When Rb₂SnCl₄Br₂ in I4/mmm, No. 139 is calculated with hybrid DFT (HSE06) (remark: doubtful), the hole eff. mass (directional harmonic avg.) is 1.298 m_0.
We ran r2SCAN+rVV10 on CaSr₂Br₆ (calcium strontium bromide) in R3̄m, No. 166 and found that its crystallographic density D_x is 3.657 g cm⁻³, its average nearest-neighbor distance is 3.002 Å, its lattice constant a is 4.441 Å, its c is 55.40 Å and its mean distance between the strontium site and the 6 closest atoms is 3.032 Å.
We ran hybrid DFT (HSE06) on CoGe2 in Cmce (-1.5% biaxial strain in the (001) plane) and found that its density of states N(E) averaged over approximately E_F ± 0.4 eV is 0.255 states/eV per atom, its E_strain is 6.097 meV/atom and its mean in-plane stress (negative in compression) is -4.812 GPa.
When the Ni-Cu-Al compound Ni₂CuAl₃ in Cmmm, No. 65 is calculated with DFT (PBEsol) (remark: without LO-TO splitting), the ω_max(Γ) is 344 cm^-1.
We ran hybrid DFT (HSE06) on Pb₂CuO₂F₂ in I4/mmm, No. 139 and found that its density of states N(E) averaged over approximately E_F ± 0.2 eV is 0.093 states/eV per atom.
We ran MS-PBEl on BaCu₂GaS₄ (barium copper gallium sulfide) in I4̄2m, No. 121 (remark: doubtful: it includes the strain energy of another functional's geometry) and found that its enthalpy of formation is -0.78 eV per atom.
When K₄NiSb₂S₈ in P1̄, No. 2 (same cell size and shape as K₄NiP₂S₈) is calculated with DFT (PBEsol) (remark: without LO-TO splitting), the ω_max(Γ) is 394 cm^-1.
When the Rh-Cd compound RhCd in P2₁3, No. 198 is calculated with HSE03, the density of states N(E) averaged over approximately E_F ± 0.2 eV is 0.712 states/eV per atom.